First-principles data

- rearranged form of amorphous Al2O3 with OH, after adsorbing 7.2 HF per nm², removal of one surface atom as H2O(g), 1.11 nm² cell: HSE06//r²SCAN+rVV10 (remark: not checked against measurements; a rebuilt layer, which a real surface needn't reach; an upper bound; one patch of a glass that a learned potential made) energy required for removal at the least strongly held site found, any ligands being taken from the surface 0.61 eV
- TiN(111), with a full layer of O in the places of the next N, after adsorbing 3.2 Cl per nm², removal of one surface atom as TiCl(g), 0.93 nm² cell: RPBE//r²SCAN+rVV10 (remark: not checked against measurements; a rebuilt layer, which a real surface needn't reach; an upper bound) energy required for removal at the least strongly held site found, any ligands being taken from the surface 7.04 eV
- hydroxylated m-HfO2(001) [7.6 bridging OH nm⁻², 5.7 OH nm⁻² → F], removal of one surface atom as HfF4(g), 1.05 nm² cell: HSE06//r²SCAN+rVV10 (remark: not checked against measurements; an upper bound) energy required for removal at the least strongly held site found, any ligands being taken from the surface 4.97 eV
- Si(100)-(2×1):H (one H on each dimer atom) after adsorbing 3.4 HCl per nm², removal of one surface atom as SiCl2(g), 1.18 nm² cell: RPBE//r²SCAN+rVV10 (remark: not checked against measurements; a rebuilt layer, which a real surface needn't reach; an upper bound) energy required for removal at the least strongly held site found, any ligands being taken from the surface 1.20 eV